First-principles data

We ran r²SCAN on an O atom (neighbours Zn at 1.99 Å (which has 4 O), In at 2.10 Å (5 O), In at 2.20 Å (5 O), In at 2.38 Å (5 O); 3.97 Å from the defect) at an O vacancy (charge +2; the missing O was bonded to 4 In; nearest metals In at 2.2 Å, In at 2.2 Å, In at 2.4 Å, In at 2.4 Å and In at 3.0 Å) in In-Zn-O in the amorphous phase (In:Zn at. ratio 5:1) (remark: such values missed their lab check; a learned potential made the glass) and found that its quadrupole coupling C_Q of ¹⁷O is -1.75 MHz and its field-gradient asymmetry η is 0.07.
When an O atom (bonded to 3 In and 1 Zn; 3.91 Å from the defect) at an O vacancy holding one H (charge -1; as H on metal; the missing O was bonded to 2 In and 2 Zn; nearest metals Zn at 1.7 Å, In at 1.9 Å, Zn at 2.2 Å, In at 2.4 Å and Zn at 3.3 Å) in amorphous 3:1:1 indium-gallium-zinc oxide is calculated with LAK on r2SCAN geometries (remark: such values missed their lab check; a learned potential made the glass; it may ionize in a larger cell; metals trap two of the electrons, and in HSE06 such forms are almost never as stable as charge +1), the quadrupole coupling C_Q of ¹⁷O is -0.75 MHz.
When an O atom (bonded to 4 In; 3.31 Å from the defect) at an O vacancy (charge 0; the missing O was bonded to 4 In; nearest metals In at 1.7 Å, In at 2.0 Å, In at 2.3 Å, In at 2.7 Å and In at 3.4 Å) in amorphous form of In₂O₃ is calculated with r²SCAN (remark: such values missed their lab check; a learned potential made the glass), the quadrupole coupling C_Q of ¹⁷O is 2.33 MHz and the field-gradient asymmetry η is 0.75.
We ran r2SCAN with semicore states on an O atom (bonded to 3 In at 2.08 to 2.13 Å) in In-Ga-O in the amorphous phase (In:Ga at. ratio 2:1) (defect-free, quenched sample 4) (remark: such values missed their lab check; a learned potential made the glass) and found that its quadrupole coupling C_Q of ¹⁷O is 3.41 MHz.
We ran HSE06 on r2SCAN geometries on an O atom (bonded to 2 In and 2 Zn; 2.85 Å from the defect) (the higher in coupling of 2 such) at an O vacancy with two H 4.1 and 4.2 Å away (charge 0; as two H on metals; the missing O was bonded to 4 In; the metals nearest to the vacant site are In at 2.3 Å, In at 2.6 Å, In at 2.6 Å, In at 2.8 Å and Zn at 3.0 Å) in In-Zn-O in the amorphous phase (In:Zn at. ratio 1:2) (remark: such values missed their lab check; a learned potential made the glass) and found that its quadrupole coupling C_Q of ¹⁷O is 3.12 MHz.
When an O atom (bonded to 1 In, 1 Ga and 2 Zn; 2.97 Å from the defect) at interstitial H (charge +1; as a hydroxyl; nearest metals Zn at 2.3 Å, Zn at 2.5 Å, Zn at 2.8 Å, Ga at 3.1 Å and Zn at 3.1 Å) in amorphous 3:1:2 indium-gallium-zinc oxide is calculated with HSE06 on r2SCAN geometries (remark: such values missed their lab check; a learned potential made the glass; the sign means little, as η is near 1), the quadrupole coupling C_Q of ¹⁷O is 3.12 MHz.
We ran LAK on r2SCAN geometries on an O atom (bonded to 3 In and 1 Zn; 3.53 Å from the defect) at interstitial H (charge -1; as a hydroxyl; nearest metals Zn at 2.3 Å, Zn at 2.4 Å, Ga at 2.5 Å, Ga at 2.6 Å and Zn at 2.7 Å) in amorphous 2:3:1 indium-gallium-zinc oxide (remark: such values missed their lab check; a learned potential made the glass; metals trap two of the electrons, and in HSE06 such forms are almost never as stable as charge +1) and found that its quadrupole coupling C_Q of ¹⁷O is -2.01 MHz.
When an O atom (bonded to 3 Ga; 3.68 Å from the defect) at interstitial H (charge -1; as H on metal; nearest metals Ga at 1.6 Å, Ga at 2.0 Å, Ga at 2.7 Å, Ga at 2.9 Å and Ga at 2.9 Å) in amorphous form of Ga₂O₃ is calculated with LAK on r2SCAN geometries (remark: such values missed their lab check; a learned potential made the glass; usually not the lowest form at this charge), the quadrupole coupling C_Q of ¹⁷O is 5.73 MHz.